Relaxed structures from a DFT study of Ta on Si's site at the Si core of the basal 90° Shockley partial in SiC (P63mc)

They can include metastable forms and reference structures, such as a clean host or a free molecule. Learned potentials proposed many of the starting structures, and made any amorphous part.

The defect in the dipole's cell (C448Si447Ta, charge -2, net moment 1 μB), relaxed in r2SCAN:
896
Lattice="19.5304 -20.1947 -1.4829 17.7455 20.1947 1.5496 0 0 12.3107" pbc="T T T"
C 7.016 -2.984 -0.082
C 28.056 -2.626 -0.081
Si 5.339 -2.256 -0.097
C 19.125 -17.965 -0.005
Si 20.915 -17.343 -0.016
C 15.712 -15.403 0.015
C 20.995 -15.448 0.003
Si 17.477 -14.792 0.013
Si 22.784 -14.824 0.003
C 17.508 -12.9 0.025
C 22.82 -12.919 0.024
Si 15.738 -12.278 0.028
Si 21.045 -12.284 0.025
Si 26.391 -12.306 0.045
C 10.428 -10.424 0.03
C 15.736 -10.397 0.039
C 21.051 -10.39 0.038
C 26.399 -10.391 0.048
Si 13.961 -9.785 0.04
Si 19.271 -9.759 0.041
Si 24.617 -9.742 0.043
C 8.647 -7.959 0.006
Si 10.418 -7.364 0.039
C 31.812 -5.303 0.048
Si 6.936 -4.858 -0.031
Si 28.153 -4.559 0.026
C 33.764 -2.804 0.02
Si 26.15 -2.064 0.027
Si 31.992 -2.125 0.028
C 13.937 -7.904 0.052
C 19.244 -7.864 0.054
C 24.608 -7.831 0.051
C 29.97 -7.811 0.056
Si 15.691 -7.261 0.058
Si 21.016 -7.229 0.054
Si 26.391 -7.168 0.051
C 10.41 -5.513 0.061
C 15.637 -5.377 0.076
C 20.955 -5.341 0.064
C 26.363 -5.258 0.053
Si 12.136 -4.823 0.08
Si 17.385 -4.728 0.074
Si 22.725 -4.69 0.061
C 12.081 -2.936 0.124
C 17.265 -2.836 0.088
C 22.595 -2.802 0.067
Si 15.474 -2.219 0.107
Si 20.777 -2.186 0.075
C 15.243 -0.334 0.132
C 20.545 -0.305 0.08
C 25.767 -0.232 0.07
Si 18.754 0.321 0.091
Si 24.015 0.356 0.07
Si 10.319 -2.41 0.153
Si 13.422 0.279 0.186
C 9.896 -0.576 0.45
C 8.311 -0.561 1.103
Si 7.892 -2.394 1.443
C 2.946 -0.318 1.43
Si 4.768 0.293 1.376
C 4.948 2.185 1.439
Si 6.784 2.77 1.442
Si 18.264 -17.328 1.539
C 23.666 -15.469 1.538
C 18.343 -15.435 1.549
Si 20.12 -14.809 1.546
Si 7.767 -7.359 1.539
C 7.78 -5.5 1.522
C 4.446 -2.878 1.454
Si 2.723 -2.214 1.463
C 34.919 -0.285 1.549
C 29.82 0.024 1.53
Si 36.708 0.336 1.537
Si 31.538 0.461 1.55
C 6.826 4.679 1.496
Si 10.428 10.453 1.545
C 15.801 12.312 1.538
C 21.101 12.279 1.536
Si 17.586 12.933 1.534
Si 22.873 12.88 1.536
Si 12.239 12.992 1.538
C 17.65 14.824 1.518
C 22.911 14.759 1.515
Si 14.102 15.498 1.521
Si 19.44 15.451 1.509
C 19.568 17.348 1.482
Si 17.824 17.997 1.491
Si 14.838 -14.777 1.557
C 14.86 -12.893 1.566
C 20.157 -12.91 1.562
C 25.492 -12.941 1.577
Si 13.09 -12.28 1.567
Si 18.387 -12.28 1.566
Si 23.715 -12.291 1.568
C 13.087 -10.41 1.575
C 18.389 -10.392 1.578
C 23.724 -10.388 1.579
Si 11.311 -9.816 1.571
Si 16.611 -9.766 1.581
Si 21.94 -9.752 1.58
Si 27.29 -9.735 1.589
C 11.299 -7.951 1.578
C 16.583 -7.876 1.594
C 21.92 -7.852 1.591
C 27.291 -7.809 1.591
Si 13.05 -7.303 1.592
Si 18.346 -7.243 1.595
Si 23.699 -7.206 1.591
Si 29.073 -7.144 1.592
C 13.014 -5.428 1.615
C 18.285 -5.357 1.609
C 23.649 -5.313 1.598
C 29.077 -5.199 1.588
Si 9.541 -4.923 1.601
Si 14.747 -4.754 1.619
Si 20.044 -4.713 1.606
Si 25.43 -4.638 1.597
Si 30.919 -4.618 1.582
C 14.644 -2.861 1.645
C 19.916 -2.822 1.615
C 25.32 -2.749 1.603
C 31.052 -2.727 1.57
Si 18.115 -2.201 1.626
Si 23.464 -2.153 1.607
Si 34.687 -2.177 1.56
Ta 29.056 -1.832 1.587
C 17.9 -0.317 1.635
C 23.178 -0.282 1.614
Si 21.398 0.333 1.616
Si 26.65 0.43 1.619
C 10.509 2.086 1.645
C 15.93 2.203 1.632
C 21.238 2.227 1.605
C 26.449 2.331 1.589
C 31.646 2.331 1.56
Si 12.302 2.772 1.639
Si 17.696 2.837 1.615
Si 22.987 2.864 1.597
Si 33.398 2.909 1.557
Si 28.168 2.993 1.567
C 12.236 4.676 1.597
C 17.61 4.727 1.593
C 22.918 4.753 1.585
C 28.181 4.855 1.571
Si 8.63 5.293 1.559
Si 14.02 5.335 1.593
Si 19.379 5.362 1.586
Si 24.67 5.408 1.581
Si 29.948 5.438 1.57
C 8.638 7.225 1.553
C 13.99 7.244 1.572
C 19.337 7.256 1.571
C 24.643 7.287 1.573
C 29.955 7.314 1.577
Si 12.204 7.873 1.566
Si 17.559 7.88 1.57
Si 22.872 7.882 1.57
Si 28.179 7.907 1.576
C 12.205 9.785 1.551
C 17.55 9.771 1.555
C 22.857 9.759 1.559
Si 15.776 10.411 1.552
Si 21.091 10.391 1.553
Si 26.397 10.369 1.566
C 9.558 -3.091 1.663
Si 12.863 -2.262 1.672
Si 16.096 0.309 1.66
C 12.571 -0.378 1.753
Si 10.704 0.185 1.887
Si 7.496 0.206 2.751
C 5.628 -0.361 2.885
Si 6.936 -4.858 3.047
C 7.016 -2.984 2.995
Si 5.339 -2.256 2.981
Si 2.088 0.322 2.98
C 7.69 2.106 2.97
C 2.256 2.215 3
Si 4.065 2.828 2.987
Si 5.936 5.337 3.037
Si 22.074 15.418 3.046
C 16.914 17.364 3.036
C 19.124 -17.966 3.075
Si 20.914 -17.344 3.063
C 15.7 -15.421 3.093
C 20.995 -15.449 3.081
Si 17.469 -14.801 3.09
Si 22.783 -14.824 3.082
C 17.504 -12.906 3.102
C 22.819 -12.919 3.103
Si 15.737 -12.279 3.106
Si 21.045 -12.284 3.104
Si 26.391 -12.307 3.122
C 10.428 -10.424 3.107
C 15.736 -10.398 3.117
C 21.051 -10.39 3.117
C 26.399 -10.391 3.125
Si 13.961 -9.785 3.117
Si 19.27 -9.759 3.12
Si 24.617 -9.743 3.121
C 8.646 -7.959 3.083
C 13.937 -7.904 3.13
C 19.244 -7.864 3.132
C 24.607 -7.832 3.129
C 29.97 -7.812 3.13
Si 10.418 -7.364 3.116
Si 15.691 -7.261 3.135
Si 21.016 -7.229 3.132
Si 26.39 -7.169 3.131
C 10.41 -5.513 3.138
C 20.955 -5.341 3.142
C 26.361 -5.261 3.137
C 31.812 -5.302 3.118
Si 22.725 -4.69 3.14
C 22.596 -2.802 3.148
C 33.764 -2.804 3.108
Si 31.993 -2.125 3.106
C 32.308 -0.245 3.097
Si 34.08 0.355 3.095
Si 28.863 0.532 3.095
C 34.235 2.249 3.095
C 23.859 2.251 3.135
C 29.011 2.403 3.108
Si 9.546 2.695 3.137
Si 20.352 2.847 3.143
Si 25.583 2.924 3.127
Si 30.776 2.938 3.101
C 9.53 4.63 3.116
C 14.932 4.713 3.136
C 20.271 4.736 3.127
C 25.55 4.805 3.116
C 30.819 4.818 3.109
Si 11.321 5.302 3.127
Si 16.708 5.354 3.129
Si 22.033 5.372 3.121
Si 27.303 5.446 3.112
C 11.311 7.226 3.107
C 16.669 7.254 3.111
C 21.994 7.262 3.11
C 27.295 7.315 3.114
Si 9.532 7.875 3.093
Si 14.884 7.877 3.109
Si 20.221 7.878 3.108
Si 25.521 7.896 3.111
C 9.536 9.797 3.082
C 14.881 9.776 3.093
C 20.207 9.764 3.094
C 25.511 9.763 3.105
Si 13.104 10.427 3.088
Si 18.439 10.402 3.091
Si 23.739 10.376 3.096
C 13.127 12.337 3.077
C 18.459 12.298 3.075
C 23.739 12.252 3.08
Si 20.236 12.915 3.072
Si 14.92 12.952 3.074
C 14.98 14.846 3.061
C 20.294 14.805 3.052
Si 16.783 15.469 3.054
C 15.637 -5.377 3.154
Si 12.136 -4.823 3.158
Si 17.384 -4.728 3.152
Si 28.149 -4.563 3.151
C 12.081 -2.936 3.202
C 17.265 -2.836 3.166
Si 10.319 -2.411 3.23
Si 15.474 -2.219 3.184
Si 20.778 -2.186 3.153
Si 26.152 -2.068 3.177
C 15.243 -0.334 3.21
C 20.546 -0.305 3.157
C 25.785 -0.231 3.176
Si 18.754 0.321 3.168
Si 24.024 0.355 3.156
C 13.24 2.172 3.189
C 18.594 2.215 3.154
Si 15.015 2.82 3.168
C 28.048 -2.636 3.252
Si 13.422 0.279 3.263
C 9.896 -0.576 3.527
C 8.311 -0.561 4.18
C 4.446 -2.878 4.532
Si 7.892 -2.395 4.52
Si 2.723 -2.215 4.541
C 2.946 -0.318 4.508
Si 4.768 0.293 4.454
C 4.948 2.185 4.517
Si 6.784 2.77 4.52
Si 18.256 -17.332 4.616
C 23.665 -15.469 4.616
C 18.339 -15.439 4.626
Si 14.835 -14.781 4.634
Si 20.117 -14.811 4.623
C 14.86 -12.895 4.643
C 20.156 -12.912 4.639
Si 13.091 -12.28 4.645
Si 18.385 -12.283 4.643
Si 23.715 -12.291 4.646
Si 11.311 -9.816 4.649
Si 7.767 -7.359 4.616
C 7.78 -5.501 4.6
C 31.01 -2.754 4.649
Si 34.689 -2.179 4.64
C 34.92 -0.287 4.633
C 29.697 -0.194 4.623
Si 36.708 0.335 4.618
Si 31.452 0.384 4.63
C 31.605 2.278 4.638
Si 33.372 2.882 4.635
C 6.826 4.679 4.574
Si 8.63 5.293 4.637
Si 29.949 5.44 4.65
C 8.638 7.225 4.631
C 13.99 7.244 4.65
C 19.337 7.256 4.649
C 24.643 7.287 4.649
Si 12.204 7.873 4.644
Si 17.559 7.88 4.647
Si 22.872 7.882 4.647
C 12.205 9.785 4.628
C 17.55 9.771 4.632
C 22.857 9.759 4.636
Si 15.776 10.411 4.629
Si 21.091 10.391 4.63
Si 26.397 10.369 4.644
Si 10.428 10.453 4.62
C 15.801 12.312 4.614
C 21.101 12.279 4.614
Si 17.586 12.933 4.611
Si 22.873 12.88 4.614
Si 12.239 12.992 4.611
C 17.65 14.824 4.595
C 22.911 14.759 4.593
Si 14.102 15.498 4.598
Si 19.44 15.451 4.587
C 19.568 17.348 4.56
Si 17.824 17.997 4.57
C 18.031 19.893 4.556
C 25.492 -12.941 4.654
C 13.087 -10.41 4.653
C 18.388 -10.394 4.656
C 23.724 -10.387 4.658
Si 16.611 -9.767 4.658
Si 21.94 -9.752 4.658
Si 27.29 -9.736 4.667
C 11.299 -7.951 4.656
C 16.583 -7.877 4.672
C 21.92 -7.852 4.669
C 27.293 -7.813 4.669
Si 13.05 -7.304 4.67
Si 18.346 -7.243 4.673
Si 23.699 -7.206 4.67
Si 29.078 -7.157 4.672
C 13.014 -5.428 4.692
C 18.284 -5.357 4.687
C 23.648 -5.315 4.678
C 29.092 -5.232 4.671
Si 9.542 -4.923 4.678
Si 14.746 -4.754 4.697
Si 20.044 -4.713 4.684
Si 25.426 -4.638 4.681
Si 30.926 -4.647 4.659
C 9.558 -3.091 4.741
C 14.644 -2.861 4.723
C 19.916 -2.822 4.693
C 25.293 -2.754 4.703
Si 12.863 -2.262 4.749
Si 18.114 -2.201 4.704
Si 23.454 -2.152 4.694
Si 29.205 -2.029 4.681
C 17.9 -0.316 4.712
C 23.173 -0.282 4.693
Si 16.096 0.309 4.737
Si 21.396 0.334 4.693
Si 26.649 0.5 4.731
C 10.509 2.086 4.722
C 15.929 2.203 4.709
C 21.238 2.228 4.682
C 26.43 2.373 4.673
Si 12.302 2.772 4.716
Si 17.695 2.837 4.692
Si 22.988 2.864 4.674
Si 28.164 3.002 4.653
C 12.236 4.676 4.675
C 17.61 4.727 4.67
C 22.918 4.754 4.661
C 28.181 4.862 4.65
Si 14.02 5.335 4.67
Si 19.379 5.362 4.663
Si 24.67 5.407 4.655
C 29.956 7.316 4.655
Si 28.179 7.907 4.654
C 12.571 -0.378 4.83
Si 10.704 0.185 4.965
Si 7.496 0.206 5.829
C 5.628 -0.361 5.962
C 7.69 2.106 6.048
Si 20.912 -17.344 6.14
Si 6.936 -4.858 6.125
C 7.016 -2.984 6.073
Si 5.339 -2.256 6.058
Si 2.088 0.321 6.059
Si 28.799 0.525 6.144
C 2.256 2.214 6.078
Si 4.065 2.828 6.065
Si 5.936 5.337 6.114
Si 20.236 12.915 6.149
C 14.981 14.844 6.138
C 20.294 14.805 6.13
Si 22.074 15.418 6.123
Si 16.783 15.468 6.132
C 16.915 17.363 6.116
C 19.12 -17.968 6.151
C 15.698 -15.423 6.171
C 20.993 -15.45 6.158
Si 17.467 -14.802 6.168
Si 22.782 -14.824 6.159
C 17.503 -12.907 6.18
C 22.819 -12.919 6.18
Si 15.737 -12.28 6.184
Si 21.044 -12.285 6.181
Si 26.391 -12.307 6.2
C 10.428 -10.423 6.185
C 15.735 -10.398 6.195
C 21.051 -10.391 6.194
C 26.399 -10.392 6.203
Si 13.961 -9.785 6.195
Si 19.27 -9.76 6.197
Si 24.619 -9.741 6.199
C 8.646 -7.96 6.161
C 13.937 -7.904 6.207
C 19.244 -7.865 6.209
C 24.612 -7.827 6.206
C 29.973 -7.82 6.21
Si 10.418 -7.365 6.194
Si 15.691 -7.262 6.213
Si 21.016 -7.229 6.209
Si 26.397 -7.164 6.208
C 10.41 -5.513 6.216
C 15.636 -5.377 6.231
C 20.954 -5.341 6.22
C 31.817 -5.313 6.199
C 26.377 -5.249 6.212
Si 12.136 -4.823 6.235
Si 17.384 -4.728 6.229
Si 22.724 -4.689 6.219
Si 28.178 -4.553 6.208
C 17.264 -2.836 6.243
C 22.589 -2.802 6.229
C 33.753 -2.809 6.18
C 28.169 -2.586 6.218
Si 20.774 -2.186 6.233
Si 26.193 -2.054 6.224
Si 31.979 -2.139 6.185
C 20.544 -0.304 6.234
C 32.283 -0.26 6.171
C 25.775 -0.226 6.249
Si 18.753 0.321 6.246
Si 34.061 0.349 6.169
Si 24.019 0.356 6.233
C 18.594 2.215 6.232
C 34.224 2.243 6.172
C 23.855 2.253 6.214
C 29.015 2.394 6.18
Si 9.546 2.695 6.214
Si 15.015 2.82 6.245
Si 20.352 2.847 6.22
Si 25.573 2.941 6.209
Si 30.768 2.931 6.179
C 9.53 4.63 6.193
C 14.932 4.712 6.214
C 20.271 4.736 6.204
C 25.546 4.817 6.198
C 30.819 4.814 6.185
Si 11.321 5.302 6.205
Si 16.708 5.354 6.206
Si 22.033 5.372 6.199
Si 27.302 5.449 6.191
C 11.311 7.225 6.184
C 16.669 7.253 6.188
C 21.994 7.262 6.187
C 27.294 7.318 6.192
Si 9.532 7.875 6.17
Si 14.884 7.877 6.186
Si 20.221 7.878 6.185
Si 25.52 7.897 6.188
C 9.537 9.796 6.159
C 14.881 9.776 6.17
C 20.207 9.764 6.172
C 25.51 9.763 6.182
Si 13.104 10.426 6.165
Si 18.439 10.402 6.168
Si 23.739 10.376 6.173
C 13.126 12.336 6.152
C 18.459 12.298 6.152
C 23.739 12.252 6.157
Si 14.92 12.951 6.151
C 12.081 -2.936 6.279
Si 10.319 -2.411 6.308
Si 15.473 -2.219 6.262
C 15.242 -0.334 6.287
Si 13.422 0.279 6.341
C 13.24 2.172 6.266
C 9.896 -0.576 6.605
C 8.311 -0.561 7.258
Si 4.769 0.293 7.531
C 4.446 -2.879 7.61
Si 7.892 -2.395 7.598
Si 2.724 -2.215 7.619
C 2.947 -0.319 7.585
C 4.948 2.184 7.594
Si 6.784 2.77 7.597
C 19.568 17.347 7.639
Si 17.825 17.996 7.649
C 18.031 19.892 7.635
Si 18.256 -17.332 7.692
C 23.665 -15.469 7.693
C 18.339 -15.439 7.704
Si 14.835 -14.782 7.712
Si 20.117 -14.811 7.701
C 14.86 -12.895 7.721
C 20.155 -12.912 7.717
C 25.492 -12.942 7.732
Si 13.091 -12.281 7.722
Si 18.385 -12.283 7.72
Si 23.715 -12.29 7.723
C 13.087 -10.41 7.731
C 18.388 -10.394 7.733
C 23.725 -10.386 7.735
Si 11.311 -9.816 7.727
Si 16.611 -9.767 7.736
Si 21.941 -9.752 7.735
Si 27.291 -9.737 7.745
C 11.299 -7.951 7.734
C 16.583 -7.877 7.749
C 21.922 -7.85 7.746
C 27.295 -7.812 7.746
Si 7.767 -7.359 7.694
Si 13.05 -7.304 7.748
Si 23.702 -7.203 7.746
Si 29.079 -7.156 7.747
C 7.78 -5.501 7.678
C 29.093 -5.228 7.743
Si 30.927 -4.647 7.738
C 31.013 -2.755 7.727
Si 34.682 -2.182 7.715
Si 29.213 -2.018 7.727
C 34.911 -0.29 7.705
C 29.676 -0.184 7.688
Si 36.703 0.334 7.693
Si 31.433 0.382 7.705
C 31.602 2.276 7.715
C 26.429 2.376 7.747
Si 33.367 2.88 7.713
Si 28.166 2.997 7.723
C 6.826 4.679 7.651
C 17.61 4.727 7.748
C 22.917 4.755 7.74
C 28.181 4.859 7.726
Si 8.63 5.293 7.715
Si 14.02 5.335 7.748
Si 19.379 5.362 7.741
Si 24.668 5.413 7.736
Si 29.949 5.438 7.726
C 8.638 7.225 7.708
C 13.991 7.243 7.728
C 19.338 7.256 7.726
C 24.642 7.291 7.728
C 29.956 7.314 7.732
Si 12.205 7.872 7.721
Si 17.559 7.879 7.725
Si 22.871 7.883 7.725
Si 28.179 7.908 7.731
C 12.206 9.784 7.706
C 17.55 9.771 7.71
C 22.856 9.76 7.714
Si 10.429 10.449 7.699
Si 15.776 10.411 7.707
Si 21.09 10.391 7.708
Si 26.396 10.368 7.721
C 15.801 12.312 7.692
C 21.101 12.279 7.691
Si 17.586 12.932 7.689
Si 22.873 12.88 7.692
Si 12.242 12.985 7.691
C 17.65 14.824 7.673
C 22.911 14.759 7.67
Si 14.103 15.492 7.676
Si 19.44 15.45 7.665
Si 18.346 -7.243 7.75
C 13.014 -5.428 7.77
C 18.283 -5.357 7.764
C 23.654 -5.31 7.754
Si 9.542 -4.923 7.756
Si 14.746 -4.754 7.775
Si 20.042 -4.713 7.761
Si 25.436 -4.634 7.753
C 9.558 -3.091 7.819
C 14.644 -2.861 7.801
C 19.91 -2.822 7.77
C 25.327 -2.748 7.758
Si 12.863 -2.262 7.827
Si 18.111 -2.201 7.781
Si 23.466 -2.15 7.762
C 17.899 -0.316 7.789
C 23.17 -0.281 7.769
Si 16.095 0.309 7.815
Si 21.394 0.334 7.771
Si 26.65 0.5 7.796
C 10.509 2.086 7.8
C 15.929 2.203 7.787
C 21.236 2.228 7.76
Si 12.302 2.772 7.794
Si 17.695 2.837 7.77
Si 22.985 2.865 7.752
C 12.236 4.676 7.752
C 12.571 -0.378 7.908
Si 10.704 0.185 8.042
Si 7.496 0.206 8.906
C 5.628 -0.361 9.04
Si 5.339 -2.256 9.136
Si 2.088 0.321 9.134
C 7.69 2.106 9.126
Si 4.065 2.828 9.142
C 19.124 -17.967 9.226
Si 20.914 -17.344 9.216
C 15.699 -15.422 9.248
C 20.995 -15.449 9.235
Si 17.469 -14.801 9.246
Si 22.783 -14.824 9.236
C 8.646 -7.959 9.239
Si 6.936 -4.858 9.202
C 7.016 -2.984 9.151
C 32.279 -0.259 9.244
Si 34.059 0.349 9.243
Si 28.795 0.524 9.215
C 2.256 2.214 9.154
C 34.223 2.242 9.249
Si 5.936 5.337 9.192
Si 9.532 7.874 9.248
C 9.537 9.794 9.238
C 14.882 9.775 9.248
C 20.207 9.764 9.25
Si 13.105 10.424 9.244
Si 18.439 10.402 9.246
C 13.128 12.333 9.232
C 18.459 12.298 9.23
C 23.739 12.252 9.235
Si 14.92 12.95 9.229
Si 20.236 12.915 9.227
C 14.981 14.843 9.217
C 20.294 14.804 9.207
Si 22.074 15.418 9.201
Si 16.783 15.467 9.21
C 16.911 17.363 9.192
C 17.504 -12.906 9.258
C 22.819 -12.919 9.257
Si 15.737 -12.279 9.261
Si 21.045 -12.284 9.258
Si 26.391 -12.307 9.277
C 10.428 -10.424 9.263
C 15.736 -10.398 9.272
C 21.051 -10.39 9.271
C 26.399 -10.391 9.28
Si 13.96 -9.785 9.272
Si 19.27 -9.759 9.274
Si 24.619 -9.74 9.276
C 13.937 -7.904 9.285
C 19.244 -7.864 9.286
C 24.612 -7.827 9.284
C 29.973 -7.819 9.287
Si 10.418 -7.365 9.272
Si 15.691 -7.261 9.291
Si 21.016 -7.229 9.286
Si 26.397 -7.164 9.285
C 10.41 -5.513 9.294
C 15.636 -5.377 9.309
C 20.954 -5.341 9.296
C 31.817 -5.313 9.278
C 26.378 -5.249 9.288
Si 12.136 -4.823 9.313
Si 17.384 -4.728 9.307
Si 22.724 -4.689 9.293
Si 28.177 -4.551 9.278
C 17.264 -2.836 9.322
C 22.588 -2.802 9.295
C 33.753 -2.809 9.259
C 28.168 -2.584 9.255
Si 15.473 -2.219 9.34
Si 20.773 -2.186 9.305
Si 26.192 -2.053 9.292
Si 31.978 -2.139 9.26
C 20.543 -0.304 9.311
C 25.769 -0.227 9.317
Si 18.752 0.321 9.323
Si 24.015 0.356 9.308
C 13.24 2.172 9.344
C 18.594 2.215 9.31
C 23.854 2.254 9.291
C 29.013 2.393 9.258
Si 9.546 2.695 9.292
Si 15.015 2.82 9.323
Si 20.352 2.847 9.298
Si 25.572 2.942 9.283
Si 30.766 2.93 9.256
C 9.53 4.63 9.271
C 14.932 4.712 9.291
C 20.271 4.736 9.282
C 25.545 4.818 9.275
C 30.819 4.813 9.263
Si 11.321 5.302 9.283
Si 16.709 5.354 9.284
Si 22.033 5.373 9.277
Si 27.302 5.449 9.266
C 11.311 7.225 9.262
C 16.67 7.253 9.266
C 21.994 7.262 9.266
C 27.294 7.317 9.269
Si 14.885 7.876 9.264
Si 20.221 7.878 9.263
Si 25.52 7.897 9.267
C 25.51 9.763 9.261
Si 23.739 10.376 9.251
C 12.081 -2.936 9.357
Si 10.319 -2.411 9.386
C 15.243 -0.334 9.365
Si 13.422 0.279 9.419
C 9.896 -0.576 9.683
C 8.311 -0.561 10.336
Si 4.768 0.293 10.608
C 4.446 -2.879 10.687
Si 7.892 -2.394 10.676
Si 2.723 -2.215 10.696
C 2.946 -0.318 10.663
C 4.948 2.185 10.672
Si 6.784 2.77 10.675
C 6.826 4.679 10.729
C 22.911 14.759 10.748
Si 19.44 15.45 10.742
C 19.568 17.347 10.715
Si 17.825 17.996 10.724
C 18.031 19.892 10.708
Si 18.264 -17.328 10.768
C 23.666 -15.469 10.771
C 18.343 -15.435 10.781
Si 14.837 -14.778 10.789
Si 20.12 -14.809 10.778
C 14.86 -12.893 10.798
C 20.157 -12.91 10.794
C 25.492 -12.941 10.809
Si 13.09 -12.28 10.8
Si 18.387 -12.28 10.797
Si 23.715 -12.29 10.801
C 13.087 -10.41 10.809
C 18.388 -10.392 10.81
C 23.724 -10.387 10.812
Si 11.311 -9.816 10.804
Si 16.611 -9.766 10.813
Si 21.94 -9.752 10.812
Si 27.29 -9.736 10.822
C 11.299 -7.951 10.811
C 16.583 -7.876 10.827
C 21.92 -7.852 10.823
C 27.293 -7.812 10.824
Si 7.767 -7.359 10.772
Si 13.05 -7.303 10.825
Si 18.346 -7.243 10.828
Si 23.699 -7.205 10.824
Si 29.078 -7.155 10.822
C 7.78 -5.501 10.755
C 13.014 -5.428 10.848
C 18.284 -5.356 10.842
C 23.648 -5.314 10.829
C 29.092 -5.23 10.815
Si 9.542 -4.923 10.834
Si 20.044 -4.713 10.838
Si 25.426 -4.637 10.824
Si 30.926 -4.645 10.816
C 19.916 -2.822 10.847
C 25.292 -2.754 10.813
C 31.01 -2.752 10.805
Si 23.452 -2.152 10.83
Si 34.688 -2.179 10.79
Si 29.206 -2.025 10.774
C 23.166 -0.282 10.844
C 34.919 -0.287 10.776
C 29.686 -0.19 10.759
Si 21.392 0.333 10.848
Si 36.707 0.335 10.767
Si 31.445 0.384 10.782
C 21.236 2.228 10.838
C 31.604 2.278 10.793
C 26.427 2.375 10.819
Si 17.695 2.837 10.848
Si 22.986 2.865 10.83
Si 33.371 2.882 10.79
Si 28.162 3.001 10.795
C 12.236 4.676 10.83
C 17.61 4.727 10.826
C 22.918 4.754 10.818
C 28.18 4.862 10.802
Si 8.63 5.293 10.792
Si 14.02 5.335 10.826
Si 19.379 5.362 10.819
Si 24.67 5.408 10.816
Si 29.948 5.44 10.802
C 8.638 7.225 10.786
C 13.991 7.243 10.805
C 19.337 7.256 10.804
C 24.643 7.287 10.808
C 29.955 7.315 10.809
Si 12.205 7.872 10.799
Si 17.559 7.879 10.803
Si 22.872 7.882 10.803
Si 28.179 7.907 10.809
C 12.206 9.784 10.784
C 17.55 9.771 10.788
C 22.857 9.759 10.792
Si 10.429 10.449 10.776
Si 15.776 10.411 10.785
Si 21.09 10.391 10.786
Si 26.397 10.369 10.799
C 15.801 12.312 10.771
C 21.101 12.279 10.769
Si 17.586 12.932 10.767
Si 22.873 12.88 10.769
Si 12.242 12.985 10.769
C 17.65 14.824 10.751
Si 14.103 15.492 10.755
Si 14.746 -4.754 10.852
C 9.558 -3.091 10.896
C 14.644 -2.861 10.879
Si 12.863 -2.262 10.905
Si 18.114 -2.201 10.859
C 17.9 -0.316 10.868
Si 16.096 0.309 10.893
Si 26.641 0.498 10.852
C 10.509 2.086 10.878
C 15.929 2.203 10.865
Si 12.302 2.772 10.872
C 12.571 -0.378 10.986
Si 10.704 0.185 11.12
Si 7.496 0.206 11.984
C 5.628 -0.361 12.118
Si 2.088 0.322 12.212
C 7.69 2.106 12.203
C 2.256 2.215 12.232
Si 4.065 2.828 12.22
C 32.307 -0.246 12.316
Si 34.079 0.355 12.316
Si 28.838 0.532 12.275
C 34.235 2.249 12.325
C 29.01 2.404 12.331
Si 30.774 2.938 12.334
C 9.53 4.63 12.349
C 30.819 4.818 12.339
Si 5.936 5.337 12.269
Si 27.303 5.445 12.345
C 11.311 7.226 12.34
C 16.669 7.253 12.344
C 21.994 7.262 12.344
C 27.295 7.315 12.347
Si 9.532 7.875 12.326
Si 14.884 7.877 12.342
Si 20.221 7.878 12.341
Si 25.521 7.896 12.345
C 9.537 9.796 12.316
C 14.881 9.776 12.326
C 20.207 9.764 12.327
C 25.511 9.763 12.338
Si 13.104 10.426 12.322
Si 18.439 10.402 12.324
Si 23.739 10.376 12.329
C 13.126 12.336 12.312
C 18.459 12.298 12.308
C 23.739 12.252 12.313
Si 20.236 12.915 12.305
Si 14.92 12.951 12.308
C 14.981 14.844 12.295
C 20.294 14.804 12.285
Si 22.074 15.418 12.279
Si 16.783 15.468 12.287
C 16.915 17.363 12.268
C 13.24 2.172 12.422
C 18.594 2.215 12.388
C 23.856 2.252 12.37
Si 9.546 2.695 12.37
Si 15.015 2.82 12.401
Si 20.352 2.847 12.376
Si 25.581 2.926 12.364
C 14.932 4.712 12.369
C 20.271 4.736 12.36
C 25.549 4.806 12.357
Si 11.321 5.302 12.36
Si 16.708 5.354 12.362
Si 22.032 5.372 12.355
C 18.031 19.893 13.787
